Simulation summary

clean Mo(110) surface, reaction Mo(NtBu)2(NMe2)2 → Mo(NtBu)2(NMe2)* + NMe2* (Mo(NtBu)2(NMe2)2 = bis(tert-butylimido)bis(dimethylamido)molybdenum) at a full inhibitor layer of butanal (bound by butanal → C4H7O* + ½ H2; 5.9 per nm²), less one molecule per cell,, 1.54 nm² cell, gas at 10 Pa | transition-state theory on rev-vdW-DF2//r2SCAN+rVV10 (remark: not checked against measurements; a structure isn't fully relaxed; from a constrained structure, not a true saddle; the final products' energy is unknown; with estimated vibrations) | lg(r_net / s⁻¹) per site, competing pathways excluded, T = 150 °C: -63.1 | lg(r_net / s⁻¹) per site, competing pathways excluded, T = 250 °C: -52.5 | lg(r_net / s⁻¹) per site, competing pathways excluded, T = 350 °C: -45.2